compound & symmetry & theory & theoretical band gap [eV] & observed \\
\hline
hexagonal AlTiZr & P6$_{3}$/mmc & r2SCAN & 0.00 & - \\
cubic AuCs & F$\bar{4}$3m & r2SCAN & 3.20 & AuCs (CsCl type, Pm-3m): optical gap = 2.6 eV (298 K) \\